{"formula": "Cu self-diffusion in bulk Cu", "xc": "rev-vdW-DF2", "remark": "the same calculation in r2SCAN missed its lab check", "migration barrier of the Cu vacancy [eV]": 0.72, "migration barrier of the Cu self-interstitial [eV]": 0.12}